{"compound": "Ti₄CuGe₃", "space_group": "I4/mcm, no. 140", "method": "DFT (r2SCAN)", "plasma energy [eV]": 2.52, "rms band velocity at the Fermi level [×10⁵ m/s]": 2.31, "product of resistivity and mean free path [×10⁻¹⁶ Ω m²]": 20.7, "smallest principal plasma frequency [eV]": 2.21, "maximum plasma energy ħω_p [eV]": 3.06, "ρ × λ (best axis) [×10⁻¹⁶ Ω m²]": 14.6}
{"compound": "Mg₆GaBi₃", "space_group": "Pbam, no. 55", "method": "r2SCAN+rVV10", "plasma energy [eV]": 2.83, "rms band velocity at the Fermi level [×10⁵ m/s]": 7.08, "product of resistivity and mean free path [×10⁻¹⁶ Ω m²]": 46.1, "smallest principal plasma frequency [eV]": 1.33, "maximum plasma energy ħω_p [eV]": 4.34, "ρ × λ (best axis) [×10⁻¹⁶ Ω m²]": 21.0}
{"compound": "Ba2Pd6PtP", "space_group": "C2/m", "method": "DFT (r2SCAN)", "plasma energy [eV]": 2.57, "rms band velocity at the Fermi level [×10⁵ m/s]": 3.59, "product of resistivity and mean free path [×10⁻¹⁶ Ω m²]": 28.1, "smallest principal plasma frequency [eV]": 2.32, "maximum plasma energy ħω_p [eV]": 2.94, "ρ × λ (best axis) [×10⁻¹⁶ Ω m²]": 21.5}
{"compound": "Nb5Pt4Zn", "space_group": "P4/mmm", "method": "DFT (r2SCAN)", "plasma energy [eV]": 5.64, "rms band velocity at the Fermi level [×10⁵ m/s]": 6.27, "product of resistivity and mean free path [×10⁻¹⁶ Ω m²]": 10.5, "smallest principal plasma frequency [eV]": 3.64, "maximum plasma energy ħω_p [eV]": 6.41, "ρ × λ (best axis) [×10⁻¹⁶ Ω m²]": 8.36}
{"compound": "Ir₂PdZn₈", "space_group": "Cmmm, no. 65", "method": "DFT (r2SCAN)", "plasma energy [eV]": 4.80, "rms band velocity at the Fermi level [×10⁵ m/s]": 5.80, "product of resistivity and mean free path [×10⁻¹⁶ Ω m²]": 13.3, "smallest principal plasma frequency [eV]": 4.23, "maximum plasma energy ħω_p [eV]": 5.75, "ρ × λ (best axis) [×10⁻¹⁶ Ω m²]": 9.00}
{"compound": "W₂MoMn₃B₄", "space_group": "Amm2, no. 38", "method": "DFT (r2SCAN)", "plasma energy [eV]": 2.24, "rms band velocity at the Fermi level [×10⁵ m/s]": 2.55, "product of resistivity and mean free path [×10⁻¹⁶ Ω m²]": 27.0, "smallest principal plasma frequency [eV]": 2.09, "maximum plasma energy ħω_p [eV]": 2.49, "ρ × λ (best axis) [×10⁻¹⁶ Ω m²]": 23.1}
{"compound": "Ta3S4", "space_group": "P63/m", "method": "DFT (r2SCAN)", "plasma energy [eV]": 1.94, "rms band velocity at the Fermi level [×10⁵ m/s]": 2.46, "product of resistivity and mean free path [×10⁻¹⁶ Ω m²]": 40.9, "smallest principal plasma frequency [eV]": 0.80, "maximum plasma energy ħω_p [eV]": 3.16, "ρ × λ (best axis) [×10⁻¹⁶ Ω m²]": 16.7}
{"compound": "VCr₃Ga₂C₂", "space_group": "P3m1, no. 156", "method": "DFT (r2SCAN)", "plasma energy [eV]": 2.26, "rms band velocity at the Fermi level [×10⁵ m/s]": 1.96, "product of resistivity and mean free path [×10⁻¹⁶ Ω m²]": 21.5, "smallest principal plasma frequency [eV]": 0.91, "maximum plasma energy ħω_p [eV]": 2.69, "ρ × λ (best axis) [×10⁻¹⁶ Ω m²]": 15.5}
{"compound": "FeIr₅", "space_group": "P6̄2m, no. 189", "method": "DFT (r2SCAN)", "plasma energy [eV]": 3.52, "rms band velocity at the Fermi level [×10⁵ m/s]": 2.41, "product of resistivity and mean free path [×10⁻¹⁶ Ω m²]": 10.9, "smallest principal plasma frequency [eV]": 2.79, "maximum plasma energy ħω_p [eV]": 3.83, "ρ × λ (best axis) [×10⁻¹⁶ Ω m²]": 9.77}
{"compound": "K₂ZrSnTe₄", "space_group": "P2/m, no. 10", "method": "r2SCAN+rVV10", "plasma energy [eV]": 0.37, "rms band velocity at the Fermi level [×10⁵ m/s]": 2.16, "product of resistivity and mean free path [×10⁻¹⁶ Ω m²]": 880, "smallest principal plasma frequency [eV]": 0.15, "maximum plasma energy ħω_p [eV]": 0.46, "ρ × λ (best axis) [×10⁻¹⁶ Ω m²]": 527}
{"compound": "La₂YGa", "space_group": "Cmcm, no. 63", "method": "DFT (r2SCAN)", "plasma energy [eV]": 2.38, "rms band velocity at the Fermi level [×10⁵ m/s]": 2.78, "product of resistivity and mean free path [×10⁻¹⁶ Ω m²]": 26.2, "smallest principal plasma frequency [eV]": 1.77, "maximum plasma energy ħω_p [eV]": 2.75, "ρ × λ (best axis) [×10⁻¹⁶ Ω m²]": 20.6}
{"compound": "MgFe₃Ru₃P₄", "space_group": "P6̄m2, no. 187", "method": "DFT (r2SCAN)", "plasma energy [eV]": 1.76, "rms band velocity at the Fermi level [×10⁵ m/s]": 1.63, "product of resistivity and mean free path [×10⁻¹⁶ Ω m²]": 30.0, "smallest principal plasma frequency [eV]": 1.49, "maximum plasma energy ħω_p [eV]": 2.20, "ρ × λ (best axis) [×10⁻¹⁶ Ω m²]": 21.3}
{"compound": "Pt₅AlGe", "space_group": "P4/mmm, no. 123", "method": "DFT (r2SCAN)", "plasma energy [eV]": 4.30, "rms band velocity at the Fermi level [×10⁵ m/s]": 5.05, "product of resistivity and mean free path [×10⁻¹⁶ Ω m²]": 15.4, "smallest principal plasma frequency [eV]": 4.13, "maximum plasma energy ħω_p [eV]": 4.38, "ρ × λ (best axis) [×10⁻¹⁶ Ω m²]": 14.7}
{"compound": "In₄Ga₂Bi", "space_group": "Cmmm, no. 65", "method": "DFT (r2SCAN)", "plasma energy [eV]": 7.07, "rms band velocity at the Fermi level [×10⁵ m/s]": 10.8, "product of resistivity and mean free path [×10⁻¹⁶ Ω m²]": 11.2, "smallest principal plasma frequency [eV]": 6.31, "maximum plasma energy ħω_p [eV]": 7.52, "ρ × λ (best axis) [×10⁻¹⁶ Ω m²]": 10.1}
{"compound": "Ho₂Pt", "space_group": "Pnma, no. 62", "method": "DFT (r2SCAN)", "plasma energy [eV]": 2.65, "rms band velocity at the Fermi level [×10⁵ m/s]": 2.73, "product of resistivity and mean free path [×10⁻¹⁶ Ω m²]": 20.5, "smallest principal plasma frequency [eV]": 1.94, "maximum plasma energy ħω_p [eV]": 3.20, "ρ × λ (best axis) [×10⁻¹⁶ Ω m²]": 14.1}
{"compound": "Ca₃Te₂", "space_group": "R3̄m, no. 166", "method": "r2SCAN+rVV10", "plasma energy [eV]": 1.76, "rms band velocity at the Fermi level [×10⁵ m/s]": 4.06, "product of resistivity and mean free path [×10⁻¹⁶ Ω m²]": 69.3, "smallest principal plasma frequency [eV]": 0.56, "maximum plasma energy ħω_p [eV]": 2.11, "ρ × λ (best axis) [×10⁻¹⁶ Ω m²]": 47.8}
{"compound": "Ce₂EuS₂F₄", "space_group": "I4/mmm, no. 139", "method": "DFT (r2SCAN)", "plasma energy [eV]": 0.78, "rms band velocity at the Fermi level [×10⁵ m/s]": 0.71, "product of resistivity and mean free path [×10⁻¹⁶ Ω m²]": 109, "smallest principal plasma frequency [eV]": 0.21, "maximum plasma energy ħω_p [eV]": 0.94, "ρ × λ (best axis) [×10⁻¹⁶ Ω m²]": 75.9}
{"compound": "Rh2CuSi", "space_group": "P4/mmm", "method": "DFT (r2SCAN)", "plasma energy [eV]": 5.06, "rms band velocity at the Fermi level [×10⁵ m/s]": 5.76, "product of resistivity and mean free path [×10⁻¹⁶ Ω m²]": 12.3, "smallest principal plasma frequency [eV]": 4.40, "maximum plasma energy ħω_p [eV]": 5.37, "ρ × λ (best axis) [×10⁻¹⁶ Ω m²]": 11.0}
{"compound": "LaRh₅SbP₂", "space_group": "P4/mmm, no. 123", "method": "DFT (r2SCAN)", "plasma energy [eV]": 3.93, "rms band velocity at the Fermi level [×10⁵ m/s]": 5.97, "product of resistivity and mean free path [×10⁻¹⁶ Ω m²]": 19.7, "smallest principal plasma frequency [eV]": 3.12, "maximum plasma energy ħω_p [eV]": 5.17, "ρ × λ (best axis) [×10⁻¹⁶ Ω m²]": 11.9}
{"compound": "PtCu₂Au₅", "space_group": "Pbam, no. 55", "method": "DFT (r2SCAN)", "plasma energy [eV]": 6.13, "rms band velocity at the Fermi level [×10⁵ m/s]": 8.70, "product of resistivity and mean free path [×10⁻¹⁶ Ω m²]": 12.6, "smallest principal plasma frequency [eV]": 5.95, "maximum plasma energy ħω_p [eV]": 6.24, "ρ × λ (best axis) [×10⁻¹⁶ Ω m²]": 11.7}
{"compound": "Ni₂RuPtAl₄", "space_group": "R3̄m, no. 166", "method": "DFT (r2SCAN)", "plasma energy [eV]": 5.05, "rms band velocity at the Fermi level [×10⁵ m/s]": 4.37, "product of resistivity and mean free path [×10⁻¹⁶ Ω m²]": 11.2, "smallest principal plasma frequency [eV]": 4.71, "maximum plasma energy ħω_p [eV]": 5.21, "ρ × λ (best axis) [×10⁻¹⁶ Ω m²]": 10.1}
{"compound": "ScCoGa3", "space_group": "Pm-3m", "method": "DFT (r2SCAN)", "plasma energy [eV]": 2.54, "rms band velocity at the Fermi level [×10⁵ m/s]": 3.17, "product of resistivity and mean free path [×10⁻¹⁶ Ω m²]": 27.0, "transport spin polarization P_t [%]": -29}
{"compound": "Ba₂MnSbSe₅", "space_group": "Cmc2₁, no. 36", "method": "r2SCAN+rVV10", "plasma energy [eV]": 0.91, "rms band velocity at the Fermi level [×10⁵ m/s]": 1.45, "product of resistivity and mean free path [×10⁻¹⁶ Ω m²]": 93.3, "smallest principal plasma frequency [eV]": 0.37, "maximum plasma energy ħω_p [eV]": 1.29, "ρ × λ (best axis) [×10⁻¹⁶ Ω m²]": 48.5}
{"compound": "Nb₁₄WPd", "space_group": "Cmmm, no. 65", "method": "DFT (r2SCAN)", "plasma energy [eV]": 5.58, "rms band velocity at the Fermi level [×10⁵ m/s]": 4.76, "product of resistivity and mean free path [×10⁻¹⁶ Ω m²]": 7.98, "smallest principal plasma frequency [eV]": 4.98, "maximum plasma energy ħω_p [eV]": 6.53, "ρ × λ (best axis) [×10⁻¹⁶ Ω m²]": 5.82}
{"compound": "Ag6S2F", "space_group": "C2/m", "method": "DFT (r2SCAN)", "plasma energy [eV]": 2.20, "rms band velocity at the Fermi level [×10⁵ m/s]": 5.12, "product of resistivity and mean free path [×10⁻¹⁶ Ω m²]": 56.3, "smallest principal plasma frequency [eV]": 0.95, "maximum plasma energy ħω_p [eV]": 2.95, "ρ × λ (best axis) [×10⁻¹⁶ Ω m²]": 31.1}
{"compound": "Ca₂Pd₂Ag", "space_group": "Immm, no. 71", "method": "DFT (r2SCAN)", "plasma energy [eV]": 4.79, "rms band velocity at the Fermi level [×10⁵ m/s]": 7.99, "product of resistivity and mean free path [×10⁻¹⁶ Ω m²]": 17.4, "smallest principal plasma frequency [eV]": 4.23, "maximum plasma energy ħω_p [eV]": 5.17, "ρ × λ (best axis) [×10⁻¹⁶ Ω m²]": 15.4}
{"compound": "Ti₂FeCo", "space_group": "Fm3̄m, no. 225", "method": "DFT (r2SCAN)", "plasma energy [eV]": 4.51, "rms band velocity at the Fermi level [×10⁵ m/s]": 4.79, "product of resistivity and mean free path [×10⁻¹⁶ Ω m²]": 11.9, "transport spin polarization P_t [%]": 70}
{"compound": "LaMnGe₃", "space_group": "I4mm, no. 107", "method": "DFT (r2SCAN)", "plasma energy [eV]": 1.86, "rms band velocity at the Fermi level [×10⁵ m/s]": 2.39, "product of resistivity and mean free path [×10⁻¹⁶ Ω m²]": 37.0, "smallest principal plasma frequency [eV]": 1.38, "maximum plasma energy ħω_p [eV]": 2.05, "ρ × λ (best axis) [×10⁻¹⁶ Ω m²]": 31.5}
{"compound": "Zr₅InSb₂", "space_group": "I4/mcm, no. 140", "method": "DFT (r2SCAN)", "plasma energy [eV]": 2.60, "rms band velocity at the Fermi level [×10⁵ m/s]": 3.19, "product of resistivity and mean free path [×10⁻¹⁶ Ω m²]": 25.7, "smallest principal plasma frequency [eV]": 1.69, "maximum plasma energy ħω_p [eV]": 3.81, "ρ × λ (best axis) [×10⁻¹⁶ Ω m²]": 13.1}
{"compound": "Pd₄Au₃Ge", "space_group": "I4/mmm, no. 139", "method": "DFT (r2SCAN)", "plasma energy [eV]": 5.16, "rms band velocity at the Fermi level [×10⁵ m/s]": 6.24, "product of resistivity and mean free path [×10⁻¹⁶ Ω m²]": 12.6, "smallest principal plasma frequency [eV]": 4.96, "maximum plasma energy ħω_p [eV]": 5.53, "ρ × λ (best axis) [×10⁻¹⁶ Ω m²]": 12.1}
{"compound": "La₂Pt₄GaAl", "space_group": "P3̄m1, no. 164", "method": "DFT (r2SCAN)", "plasma energy [eV]": 4.72, "rms band velocity at the Fermi level [×10⁵ m/s]": 6.26, "product of resistivity and mean free path [×10⁻¹⁶ Ω m²]": 15.0, "smallest principal plasma frequency [eV]": 4.00, "maximum plasma energy ħω_p [eV]": 5.04, "ρ × λ (best axis) [×10⁻¹⁶ Ω m²]": 13.4}
{"compound": "Y₃Ni₃Ga", "space_group": "Cmcm, no. 63", "method": "DFT (r2SCAN)", "plasma energy [eV]": 2.97, "rms band velocity at the Fermi level [×10⁵ m/s]": 2.95, "product of resistivity and mean free path [×10⁻¹⁶ Ω m²]": 18.4, "smallest principal plasma frequency [eV]": 2.50, "maximum plasma energy ħω_p [eV]": 3.73, "ρ × λ (best axis) [×10⁻¹⁶ Ω m²]": 13.4}